AgAlO2 (Pna21) | HSEsol | calculated widest band gap in the vicinity of the Fermi level 2.280 eV | calculated highest occupied to lowest unoccupied eigenvalue gap 2.280 eV [lab value: band gap 2.95 eV (orthorhombic β)]
monoclinic Ba$_3$Si$_2$As$_4$ (C2/c), Sb-on-As substitution (next to 2 Si), substitution level 1/16 | HISS | calculated widest band gap in the vicinity of the Fermi level 1.515 eV | calculated highest occupied to lowest unoccupied eigenvalue gap 1.515 eV
rhombohedral Sn$_3$Ca$_4$GeN$_8$ (R$\bar{3}$m), neutral He interstitial defect, 32-atom simulation cell | HSE06 | calculated widest band gap in the vicinity of the Fermi level 2.688 eV | calculated highest occupied to lowest unoccupied eigenvalue gap 2.688 eV
monoclinic Al$_2$Ga$_5$As$_5$Sb$_2$ (Cm) | HSE06 | calculated widest band gap in the vicinity of the Fermi level 0.379 eV | calculated highest occupied to lowest unoccupied eigenvalue gap 0.379 eV
ilmenite-type NbLiO$_3$ (R$\bar{3}$) | DD-r2SCANH | calculated widest band gap in the vicinity of the Fermi level 6.655 eV | calculated highest occupied to lowest unoccupied eigenvalue gap 6.655 eV [lab value: NbLiO3 (R3c): optical gap 3.8 eV (optical absorption)]
monoclinic Zn$_7$S$_2$Se$_5$ (Cm) | HSE06 | calculated widest band gap in the vicinity of the Fermi level 2.488 eV | calculated highest occupied to lowest unoccupied eigenvalue gap 2.488 eV
rhombohedral RaB$_2$PbO$_6$ (R$\bar{3}$) | HSE06 | calculated widest band gap in the vicinity of the Fermi level 3.444 eV | calculated highest occupied to lowest unoccupied eigenvalue gap 3.444 eV
monoclinic SnGe$_3$Se$_3$Te (Pm) | r2SCAN | calculated widest band gap in the vicinity of the Fermi level 0.755 eV | calculated highest occupied to lowest unoccupied eigenvalue gap 0.755 eV
InGaAl2P4 (Pmm2), Ru substituting for Ga, 1 in 4 | SCAN0 (remark: doubtful) | calculated widest band gap in the vicinity of the Fermi level 1.555 eV | calculated highest occupied to lowest unoccupied eigenvalue gap 1.555 eV
tetragonal MgNaSb (P4/nmm), Ca-on-Mg substitution, substitution level 1/16 | HSE06 | calculated widest band gap in the vicinity of the Fermi level 1.595 eV | calculated highest occupied to lowest unoccupied eigenvalue gap 1.595 eV
monoclinic NbGaO$_4$ (C2/m), S-on-O substitution (site 1 of 4), substitution level 1/24 | HSE06 | calculated widest band gap in the vicinity of the Fermi level 3.827 eV | calculated highest occupied to lowest unoccupied eigenvalue gap 3.827 eV
Mg2RhBiO6 (R3), Co substituting for Rh, 1 in 4 | r2SCANh (remark: doubtful) | calculated widest band gap in the vicinity of the Fermi level 1.356 eV